Computed values

ZnPt3O7 (P2/m) / r²SCAN+U / average volume per atom: 11.5 Å³/atom
trigonal ordered Ga0.5Al0.5N (P3m1) / r2SCAN / magnetization M: 0.00 Bohr magnetons per atom